Calculations on an Al dopant on a Sn site in SnMgN2 [I-42d] (atomic chemical potentials pinned by the products of host decomposition) with r²SCAN with HSE06 band edges (remark: further charges may be stable) yield a ΔE_f(q = +1) with the Fermi energy at the VBM of 3.02 eV, a ΔE_f(q = 0) with the Fermi energy at the VBM of 2.05 eV and a ΔE_f(q = -1) with the Fermi energy at the VBM of 2.76 eV.
With r²SCAN with HSE06 band edges, we obtain for Zn vacancy in beta-ZnP2 [P21/c] (site 4e at 0.08 0.25 0.39, in the growth that favours it most) (remark: further charges may be stable) a ΔE_f(q = 0) with the Fermi energy at the VBM of 1.95 eV, a ΔE_f(q = -1) with the Fermi energy at the VBM of 2.21 eV and a ΔE_f(q = -2) with the Fermi energy at the VBM of 3.01 eV.
With r²SCAN with HSE06 band edges, we obtain for a S self-interstitial in lisiguangite (PtCuBiS3) (at the chemical potential limit most favorable to the defect) (remark: further charges may be stable) a ΔE_f(q = 0) with the Fermi energy at the VBM of 1.81 eV and a ΔE_f(q = -2) with the Fermi energy at the VBM of 4.62 eV.
Calculations on a Li dopant on a Sr site in CaSr2BN3 [P4/mmm] (at the chemical potential limit most favorable to the defect) with r²SCAN with HSE06 band edges (remark: further charges may be stable) yield a ΔE_f(q = 0) with the Fermi energy at the VBM of 1.57 eV and a ΔE_f(q = -1) with the Fermi energy at the VBM of 1.83 eV.